Computed values

formula	system	theory	remark	shift of the vacuum level from the unmodified surface (against the potential deep in the slab) [eV]
Cl adsorbed on clean diamond C(100)-2×1 with unbuckled dimers, 15.8 atoms/nm²	1.01 nm² supercell	rev-vdW-DF2//r²SCAN+rVV10	a rebuilt layer, which a real surface needn't reach; r2SCAN+rVV10 missed its lab check on level shifts; r2SCAN+rVV10's magnetism here may be an artefact	-0.09
F-containing amorphous HfO2 (restructured, HF uptake of 5.0 molecules nm⁻²)	1.20 nm² supercell	HSE06//r²SCAN+rVV10	a rebuilt layer, which a real surface needn't reach; one patch of a glass that a learned potential made	-0.28
initially bare α-Al2O3(1-102), after replacing 1.6 O per nm² by 2 Br each	1.22 nm² cell	rev-vdW-DF2//r²SCAN+rVV10	a rebuilt layer, which a real surface needn't reach	0.69
α-quartz SiO2(10-10) with 7.6 vicinal silanols per nm², after adsorbing 0.8 HF per nm²	1.31 nm² cell	RPBE//r²SCAN+rVV10	-	0.00